Calculated properties

compound & symmetry & system & functional & remark & result \\
\hline
wurtzite GaN & P6_3mc & silicon dopant on a gallium site adjacent to a vacancy on the nitrogen sublattice, spin state with total moment 1 μB for defect charge +3 and 0 μB for defect charge +2, metastable form of the defect at charge +3 & r2SCAN + one-dimensional multiphonon theory with HSE06 coupling & one charge is never the lowest (negative U); the pair isn't bound at some charges; one charge would lose its carrier to a band; from an extrapolated curve; other routes probably dominate; such values missed their lab check badly, and real capture can be far faster & direct multiphonon-emission cross section for conduction-band electron capture at 300 K, q = +3 4e-23 cm² \\
the reaction CH2C(C)C(C)CO* → CH2C(C)CC* + CO* on Ru(0001) & - & - & r2SCAN+rVV10//rev-vdW-DF2 & not checked against measurements & reaction energy with each species adsorbed separately -0.61 eV \\
elementary step CCHC(C)O* + O* → CCC(C)O* + OH* on Mo(321) & - & - & r2SCAN+rVV10//rev-vdW-DF2 & the same calculation in rev-vdW-DF2 missed its lab check & activation energy Ea (reference: reactants adsorbed separately) 1.96 eV \\
α-cristobalite SiO2(101) with 4.9 single silanols per nm² & - & N atom (in Cl2H2NSi; bonded to 2 H and Si; accepting an H bond from O, donating an H bond to O) of the adsorbed product of the step O-SiCl3* + NH3 → O-SiCl2(NH2)* + HCl (earlier: SiCl4 binds at O-H and loses Cl as HCl), coverage 0.61 per nm² & r2SCAN ΔSCF on r2SCAN+rVV10 geometries & not checked against measurements; the product may have lower forms & shift in N 1s core ionisation energy relative to nitrogen attached to 3 H in NH3 gas -0.50 eV; initial-state contribution to the N 1s core-level shift relative to N bonded to 3 H in gas-phase NH3 1.30 eV; screening term in ΔEB(N 1s) relative to N bound to 3 H in NH3(g) -1.80 eV \\
the gas-phase dissociative electron attachment e⁻ + PCl2(NEtMe) → PCl2⁻ + NEtMe & - & - & CCSD(T)//ωB97X-D3(BJ) & not checked against measurements & thermochemical threshold Eth(0 K) 1.51 eV \\
reaction Al(hfac)I2* → Al(hfac)I* + I* on Al-terminated θ-CuAl2(001) & - & hfac: hexafluoroacetylacetonate & rev-vdW-DF2 & this method missed its lab check; an earlier saddle may be higher; the top lies below the separated reactants or products & apparent activation barrier, referenced to the gas-phase reactant -3.03 eV \\
RuH(PF3)3* dissociation to RuH(PF3)2* + PF3* over the Ru/Si-terminated CsCl-type RuSi(110) slab & - & - & r2SCAN+rVV10//rev-vdW-DF2 & the same calculation in rev-vdW-DF2 missed its lab check & activation energy from the adsorbed reactant 0.99 eV \\
one adsorbed Mo atom on an V(110) substrate & - & - & RPBE & the same calculation in r2SCAN+rVV10 missed its lab check on metal adatoms; the slab's magnetism may be an artefact & adsorption energy referenced to the isolated gas-phase atom (negative if bound) -4.674 eV \\
gas-phase protolysis Rh(CH2CHCH2)3 + HN(CH3)2 → Rh(CH2CHCH2)2(N(CH3)2) + CH3CHCH2 & - & - & ωB97X-D3(BJ) & - & Rh–C bond distance (reacting bond, first reactant) 2.13 Å; Rh–C Mayer bond order in the first reactant (reacting bond) 1.77; Hirshfeld atomic charge on rhodium in reactant 1 0.39 e; H–N bond length (reacting bond, second reactant) 1.01 Å; Mayer bond order (MBO) of the reactive H–N bond in the second reactant 0.98 \\
amorphous Al2O3 surface bearing 7.2 OH groups per nm² & - & inhibitor layer of ethanethiol (bound by EtSH + OH* → C2H5S* + H2O), lateral cell area: 1.11 nm² & ωB97M-V//r2SCAN+rVV10 & r2SCAN+rVV10 missed its lab check on layers' densities and losses; one patch of a glass that a learned potential made; the slab has a lower form & reaction energy per added molecule from 0 to 0.9 per nm² 0.17 eV; reaction energy per added molecule from 0.9 to 1.8 per nm² 0.18 eV; reaction energy per added molecule from 1.8 to 2.7 per nm² 0.04 eV; reaction energy per added molecule from 2.7 to 3.6 per nm² 0.10 eV \\
oxygen loss from adsorbed CO2 (CO2* → CO* + O*) on the Mo/Si-terminated (110) slab of tetragonal MoSi2 & - & - & RPBE//rev-vdW-DF2 & not checked against measurements & reaction energy with each species adsorbed separately -1.52 eV \\
O vacancy near the Al2O3-on-Si(001) interface after H addition to the defect & - & 0.2 Å into the amorphous Al2O3 from interface 1, the upper (001) face of Si against Al2O3 & r²SCAN & one site in one model; its depth differs with its charge; not checked against measurements & binding energy (positive if bound) relative to interstitial H 6.4 Å into the amorphous Al2O3 (Fermi level at the CBM of Si) -0.03 eV \\
O-site N in amorphous Ga-Zn mixed oxide ([Ga]:[Zn] = 1:5) & - & at the oxygen site with four zinc nearest neighbours at 1.85, 1.94, 2.02 and 2.44 Å prior to defect formation & r²SCAN & a learned potential made the glass; not checked against measurements, and a related check on crystals missed; a single hole may be bound too weakly; one site in one model; includes a lasting rearrangement of the glass & (+/0) donor level below the conduction band 0.82 eV; (0/-) acceptor level below the conduction band 0.56 eV; (+/0) donor level above the valence band 0.52 eV; (0/-) acceptor level above the valence band 0.78 eV \\
AlMo3 & Pm-3n & free-standing wire, 0.6 nm across and running along [111],, 16 atoms per unit cell, composition Al4Mo12 & r²SCAN & not checked against measurements; magnetic here, unlike the bulk, perhaps spuriously & formation energy per atom relative to the parent bulk crystal at 0 K 1.955 eV atom⁻¹; effective surface energy γ_eff at 0 K (excess energy per nominal area) 3.10 J/m2 \\
gaseous Nb(O)Me2 & - & name: dimethyloxoniobium & binary-encounter-Bethe (BEB) theory on Hartree-Fock orbitals with an ωB97M-V threshold & not checked against measurements; Hartree-Fock's electronic state may differ from DFT's & Maxwellian electron-impact ionization rate coefficient at Te = 2 eV 4.3e-16 m³/s; Maxwellian electron-impact ionization rate coefficient at Te = 3 eV 2.9e-15 m³/s; Maxwellian electron-impact ionization rate coefficient at Te = 5 eV 1.7e-14 m³/s; Maxwellian electron-impact ionization rate coefficient at Te = 10 eV 8.5e-14 m³/s \\
GaInZnO4 & R3m & iron dopant on a zinc site, modeled as ordered, net defect charge +1 e, 2S = 5, defects at 1 × 10²⁶ m⁻³, scattering by free carriers omitted & r2SCAN + T-matrix and Boltzmann transport & this method missed its lab check on dopants that give free carriers; the defect's scattering is probably a little low; leaves out scattering by the defect's spin or reorientation; the real, disordered material conducts heat much less well & mean defect-induced phonon scattering rate at 0.5 THz 0.0028 ns⁻¹; mean defect-induced phonon scattering rate at 1 THz 0.041 ns⁻¹; mean defect-induced phonon scattering rate at 1.5 THz 0.26 ns⁻¹; mean defect-induced phonon scattering rate at 2 THz 1.2 ns⁻¹; mean defect-induced phonon scattering rate at 3 THz 15 ns⁻¹; mean defect-induced phonon scattering rate at 4 THz 17 ns⁻¹ \\